Q: What does PBE+D3 give for a sheet of InGaSe2 (R3m) (3 layers) (remark: doubtful)?
A: The E_vac − E_CBM is 4.41 eV.

Q: What does DFT-PBEsol give for the neutral Rb self-interstitial in Bi1 Rb1 Te2 (P63/mmc, No. 194) (32-atom supercell, referenced to the pure elements) (remark: doubtful)?
A: The E_form is 0.62 eV.

Measurements on Mg1 O1 (Fm-3m) find an ionisation energy of 6.7 eV (MIES).
Q: What does DFT-PBE give for the (001) facet of Mg1 O1 (Fm-3m, No. 225) (t_film = 12.7 Å)?
A: The VBM depth below vacuum is 5.23 eV.

Task: estimate the DFT-r2SCAN result for the (100) surface of SnSi2 (I-4m2) (8.2 Å film, hydrogen-capped).
Answer: nucleus-to-nucleus film thickness excluding hydrogen atoms 6.256 angstrom and minimum interatomic distance excluding H atoms 2.346 angstrom

Q: What does r²SCAN+D3(BJ) give for the (0001) facet of Ga2 Li3 (R-3m, No. 166) (t_film = 4.6 Å)?
A: The vacuum work function is 2.75 eV.

Task: estimate the DFT-PBE result for a free-standing 2D crystal of Hf3 S5 Te1 (remark: doubtful).
Answer: E_vac − E_CBM 4.92 eV

Task: estimate the DFT-r2SCAN result for Mg-site Cd in Mg1 W1 (Cmmm, No. 65) (-1% biaxial strain in the (010) plane, 1/18 doping).
Answer: N(E) within ~0.4 eV of E_F 0.525 states/eV per atom

Experimentally, the (001) surface of Al (Fm-3m) has a work function of 4.41 eV (fcc, (001) face).
Task: estimate the MS2 result for the (001) facet of Al (Fm-3m, No. 225) (t_film = 4.0 Å).
Answer: vacuum work function 4.45 eV